Calculated properties

At the LAK on r²SCAN geometries level, a Ga atom (bonded to 6 O; to 5 O without the defect; 2.75 Å from the defect) at interstitial H (charge +1; as a hydroxyl; nearest metals Ga at 2.5 Å, Zn at 2.5 Å, Zn at 2.7 Å, Ga at 2.8 Å and Ga at 3.0 Å) in non-crystalline InGaZnO4 (remark: such values missed their lab check; a learned potential made the glass; includes a lasting rearrangement of the glass) shows a gallium-71 quadrupolar coupling C_Q of 18.9 MHz.